First-principles data

[HSE06] monoclinic hafnium dioxide, pair made of a tin substitutional on hafnium and a sulfur substitutional on oxygen (SnHf–SO), charge +1, spin 1/2, on the O site with 3 Hf at a mean 2.08 Å, about C1 symmetry, nucleus: S with 1 Sn at 2.33 Å, 2 O at 2.37 to 2.61 Å and 3 Hf at 2.48 to 2.88 Å, part of the defect and with the most spin (remark: this charge is never the stable one; the isotropic part lacks core polarization): isotropic ³³S hyperfine constant = 28.5 MHz, anisotropic ³³S hyperfine parameter b (A∥ = a + 2b) = 51.2 MHz